DFT results

Compound & System & Method & Ionization potential [eV] \\
\hline
Sc2Sn2S5 & 2D slab & r2SCAN & 5.75 \\